tetragonal Au₂MgSiTe₄ (#82) was studied in PET-OMat-S (machine-learned potential), where its heat of formation equals -0.23 eV per atom.
orthorhombic Ca₃SeSi₃ (#65) was studied in SevenNet-l3i5 (machine-learned potential), where its heat of formation equals -0.39 eV per atom.